Simulation summary

monoclinic hafnium dioxide, W_{Hf}–Sc_{Hf}, charge -1, spin 1, about C1 symmetry, nucleus: W with 7 O at 1.99 to 2.21 Å, part of the defect and with the most spin
functional: HSE06
remark: transition-metal guests' couplings missed their lab check; much of the isotropic part may be the PAW potential's error; the PAW potential made test molecules' isotropic parts too large; the orbital term is left out, and may be large; the isotropic part lacks core polarization; in a test radical the isotropic part was over 25% off the all-electron value
tungsten-183 isotropic HFCC: -178 MHz

ordered Hf0.5Zr0.5O2 in Pc, V_{O}–W_{Hf}, polar orthorhombic phase, Hf and Zr in alternate (001) planes, charge -1, spin 1/2, on the O site with 1 Hf and 2 Zr at a mean 2.11 Å, about C1 symmetry, nucleus: W with 5 O at 2.02 to 2.28 Å and 1 Zr at 2.81 Å, part of the defect and with the most spin
functional: HSE06
remark: transition-metal guests' couplings missed their lab check; this charge is never the stable one; the ground state is unsure; much of the isotropic part may be the PAW potential's error; the PAW potential made test molecules' isotropic parts too large; the orbital term is left out, and may be large; the isotropic part lacks core polarization; in a test radical the isotropic part was over 25% off the all-electron value
tungsten-183 isotropic HFCC: -125 MHz

α-gallium(III) nitride, point defect W_{Ga}, charge +1, spin 1, about C3v symmetry, nucleus: W with 4 N at 1.98 to 2.03 Å, part of the defect and with the most spin
functional: HSE06
remark: transition-metal guests' couplings missed their lab check; much of the isotropic part may be the PAW potential's error; the PAW potential made test molecules' isotropic parts too large; the orbital term is left out, and may be large; the isotropic part lacks core polarization; in a test radical the isotropic part was over 25% off the all-electron value
tungsten-183 isotropic HFCC: -121 MHz